Computed values

| Crystal | Symmetry | Method | Near-Fermi-level density of states (DOS, window half-width ≈ 0.2 eV) [states/eV per atom] |
|---|---|---|---|
| WTaCN | Pmn2_1 | r2SCAN | 0.236 |
| CuPdLa2Ge2 | P-6m2 | HSE06 | 0.351 |